Simulation summary

r²SCAN gives the Se–Zn complex (SeSi–ZnSi) in diamond cubic Si (remark: at or just beyond a band edge in HSE06) an acceptor level (0/-) above E_v of 0.90 eV.
DD-RSH-CAM gives F on S's site in 2H-WS2 [P63/mmc] a donor level (+/0) above E_v of 0.59 eV, a donor level (+/0) below E_c of 1.11 eV, an acceptor level (0/-) above E_v of 1.58 eV and an acceptor level (0/-) below E_c of 0.13 eV.
DD-RSH-CAM gives a substitutional Ag impurity at the In site (AgIn) in rhombohedral ZnInGaO4 [R3m, No. 160] a donor level (+/0) above E_v of 1.57 eV, a donor level (+/0) below E_c of 2.89 eV, an acceptor level (0/-) above E_v of 2.58 eV, an acceptor level (0/-) below E_c of 1.89 eV, a double acceptor level (-/2-) above E_v of 3.53 eV and a double acceptor level (-/2-) below E_c of 0.94 eV.
HSE06 predicts that a missing Cu atom (VCu) in orthorhombic Cu2MoO4 [Fddd, No. 70] (remark: further charges may be stable) has an acceptor level (0/-) above E_v of 0.51 eV and an acceptor level (0/-) below E_c of 2.03 eV.
HSE06 predicts that antisite Ge on the Te sublattice (GeTe) in monoclinic Ge(TeO3)2 [P21/c, No. 14] (remark: further charges may be stable) has an acceptor level (0/-) above E_v of 3.19 eV, an acceptor level (0/-) below E_c of 2.19 eV, a double acceptor level (-/2-) above E_v of 4.06 eV and a double acceptor level (-/2-) below E_c of 1.32 eV.
r2SCAN with HSE06 band edges gives antisite Cu on the As sublattice (CuAs) in aktashite (Cu6Hg3As4S12) (on the 9b lattice site at 0.17, 0.12, 0.99) (remark: further charges may be stable) a double acceptor level (-/2-) above E_v of 0.97 eV and a double acceptor level (-/2-) below E_c of 0.28 eV.
r2SCAN+rVV10 with HSE06 band edges predicts that antisite Se on the Zn sublattice (SeZn) in rhombohedral Zn4TeSe3 [R3m, No. 160] (site at 0 0 0.49, multiplicity 3, Wyckoff letter a) (remark: further charges may be stable) has an acceptor level (0/-) above E_v of 0.90 eV, an acceptor level (0/-) below E_c of 0.61 eV, a double acceptor level (-/2-) above E_v of 1.12 eV and a double acceptor level (-/2-) below E_c of 0.40 eV.
r²SCAN predicts that Hf on Ga's site next to S on O's site in β-Ga2O3 [C2/m] has a transition level (3+/+) above E_v of 0.38 eV.